Calculated properties

| formula | symmetry | case | method | remark | result |
|---|---|---|---|---|---|
| gaseous SH⁺ | - | triplet, cation of: sulfanyl radical | ωB97X-D3(BJ) | - | ZPVE 0.161 eV; harmonic wave number ν̃_harm 2599 cm^-1 |
| Ga-substituted wurtzite Al₀.₆₇Sc₀.₃₃N (16.7% cation-site substitution) | - | fully relaxed, single Al₂₄Sc₁₆Ga₈N₄₈ SQS, single domain | LDA | not checked against measurements | piezoelectric coefficient e33 2.59 C m⁻²; piezoelectric coefficient e31 -0.77 C m⁻²; piezoelectric coefficient e15 -0.27 C m⁻²; effective piezoelectric stress coefficient e31,f of a clamped film -2.55 C m⁻² |
| gas-phase dissociative electron attachment e⁻ + MoCl(OMe) → Mo(OMe)⁻ + Cl | - | - | CCSD(T)//ωB97X-D3(BJ) | not checked against measurements | thermochemical reaction threshold ΔE(0 K) 3.52 eV |
| zirconium(III) nitride | Fm3̄m, #225 | Cᵢ, host N forced off its site and replaced there by C, exposed to 1 bar CH₄ + 1 bar H₂, compound formation suppressed | r2SCAN+rVV10 on rescaled r2SCAN geometries | not checked against measurements | log₁₀ solubility of C (C/host atomic ratio) at 100 °C -60.0; log₁₀ solubility of C (C/host atomic ratio) at 400 °C -30.6; log₁₀ solubility of C (C/host atomic ratio) at 800 °C -16.8 |